Calculations on K2TaNbO6 [Fm-3m] with PBE yield a calculated widest gap near the Fermi level of 1.768 eV and a calculated gap between filled and empty levels of 1.768 eV. Experimentally, KTa0.5Nb0.5O3 (alloy) has a band gap of 3.6 eV.
Calculations on half-Heusler TiPtSn with PBE yield a calculated widest gap near the Fermi level of 0.813 eV and a calculated gap between filled and empty levels of 0.813 eV.
With HSE06@PBE, we obtain for a neutral Mg-on-Ca antisite in Ca2MgCdN2I2 [Cmm2] (32-atom cell) a calculated widest gap near the Fermi level of 1.667 eV and a calculated gap between filled and empty levels of 1.667 eV.
Calculations on Al substituting for Si in GeSiN2O [Cm] (25% Al) with HSE06 yield a calculated widest gap near the Fermi level of 3.738 eV, a calculated gap between filled and empty levels of 0.212 eV, a net spin moment of the cell of 0.993 μB and a largest spin moment on one atom of 0.298 μB.
With HSE03, we obtain for a Bi substitutional on Sn (Bi_Sn) (site 2 of 2) in Sn3GeO8 [#71] (substitution level 1/6) a calculated widest gap near the Fermi level of 0.622 eV and a calculated gap between filled and empty levels of 0.000 eV.
Calculations on a Sb substitutional on Hg (Sb_Hg) in K2HgO2 [#139] (substitution level 1/5) with PBE+D3(BJ) yield a calculated widest gap near the Fermi level of 1.172 eV and a calculated gap between filled and empty levels of 0.483 eV.
With PBEsol, we obtain for neutral Li in an interstitial position (Li_i) in LaYCl6 [#174] (supercell of 24 atoms) a calculated widest gap near the Fermi level of 4.162 eV and a calculated gap between filled and empty levels of 0.000 eV.
With r2SCAN, we obtain for a Ge substitutional on Sb (Ge_Sb) (site 2 of 2) in InAl2GaAs3Sb [#1] (16.7% Ge doping) a calculated widest gap near the Fermi level of 0.704 eV and a calculated gap between filled and empty levels of 0.000 eV.
With HSE06@PBE, we obtain for a neutral S-on-Se antisite defect (S_Se) in Tl3AsSe2S [#8] (supercell of 28 atoms) a calculated widest gap near the Fermi level of 1.513 eV and a calculated gap between filled and empty levels of 1.513 eV.
Calculations on NaAgN2O4 [#8] with rSCAN yield a calculated widest gap near the Fermi level of 2.148 eV and a calculated gap between filled and empty levels of 2.148 eV.
Calculations on GeBi2Sb2Te7 [P3m1] with PBEsol yield a calculated widest gap near the Fermi level of 0.272 eV and a calculated gap between filled and empty levels of 0.272 eV.
With r2SCAN0, we obtain for GeSi5N8 [#6] a calculated widest gap near the Fermi level of 6.763 eV and a calculated gap between filled and empty levels of 6.763 eV.